DFT results

Formula	Symmetry	System	Method	Remark	Total magnetization of the cell [μ_B]	Largest local spin magnetic moment μ_spin [μ_B]
wurtzite-stannite Cu2HgSiSe4	-	Nb_Si, on 1 of 4 sublattice sites	r²SCAN+rVV10	-	0.999	0.601
Sr2CoTaO6	Fm-3m	K substituting for Sr, 1 in 8	DFT (r2SCAN)	doubtful: the cells may be in different spin or electronic states, so their differences needn't come from the stated change	17	3.140